Simulation summary

Formula  Case  Method  Remark  Result
substrate-free ZrO2 film with a thickness of 5 cation layers, cut parallel to the (111) plane of the polar Pca21 crystal  polar c axis, F⁻ adsorption on the positive face and H⁺ adsorption on the negative face, 1 of each per 46 Å² surface cell  PBEsol on r2SCAN+rVV10 geometries  not checked against measurements  specific surface energy (mean of both faces, relative to the crystal and free HF at 0 K) 0.9 J m-2; formation energy relative to monoclinic P21/c bulk and gas-phase HF at 0 K 295.3 meV per cation; energy of the uncleaved crystal above the bulk monoclinic phase (space group P21/c) 52.3 meV per cation; formation energy per pair of surface charges from the clean film and HF (negative when energetically favoured) -2.515 eV
free-standing HfO2 slab (parent phase: antipolar orthorhombic Pbca, orientation: (100), cation layers: 6)  indexed in a 10.0 × 5.2 × 5.0 Å basis, double-sided NH3 adsorption, 1 per side per 26 Å² cell  LDA on r2SCAN+rVV10 geometries  not checked against measurements  specific surface energy (mean of both faces, relative to the crystal and free NH3 at 0 K) 1.0 J m-2; formation energy relative to monoclinic P21/c bulk and gas-phase NH3 at 0 K 294.5 meV per cation; energy of the uncleaved crystal above the bulk monoclinic phase (space group P21/c) 28.9 meV per cation; adsorption energy per NH3 relative to the bare film (negative if favorable) -1.965 eV
a free-standing (-111) film of 2 cation layers cut from monoclinic (P21/c) Hf0.5Zr0.5O2  Hf and Zr in alternate planes, with 4 × (O replaced by 2 F) on each face per 44 Å² cell  r2SCAN+rVV10  not checked against measurements; it may have no barrier to the lower form; only metastable  specific surface energy (mean of both faces, relative to the crystal and free HF and H2O at 0 K) -1.0 J m-2; energy above the monoclinic bulk (space group P21/c), with HF and H2O referenced to the free molecules at 0 K -665.2 meV per cation; reaction energy relative to the bare film per O replaced by 2 F, consuming HF and releasing H2O (negative if favorable) -1.615 eV; energy relative to the most stable structure found for this film 5 meV per cation; magnitude of the vacuum-level offset between the two faces 0.55 eV; shift in bulk-based ionization potential from the bare-slab value (averaged over both surfaces) 2.93 eV